Crystal & Symmetry & Case & Theory & Remark & Result \\
\hline
BaSe2 (barium selenide) & C2/c & missing selenium atom & r²SCAN+rVV10 with HSE06 band edges & - & (2-/0) charge transition level above the VBM 1.18 eV; (2-/0) charge transition level below the CBM 0.46 eV \\
4H-SiC & P63mc & P on Si's site next to a vacancy of Si & HSE & P_Si–v_Si can rearrange into a lower defect & (-/0) charge transition level above the VBM 1.75 eV; (-/0) charge transition level below the CBM 1.39 eV; (2-/-) charge transition level above the VBM 2.32 eV; (2-/-) charge transition level below the CBM 0.82 eV; (3-/2-) charge transition level above the VBM 2.73 eV; (3-/2-) charge transition level below the CBM 0.41 eV \\
Mg4B6O13 & I-43m & (110) surface, outermost layer a half layer of B, subsurface 2 O, from the bulk band edges & HSE & - & ionisation energy 8.64 eV \\
HfO2 & Pca21 & Al on Hf's site next to Y on Hf's site & HSE & the host may rearrange around Al_Hf–Y_Hf(+2) & total magnetisation (charge state +2) 2 μB \\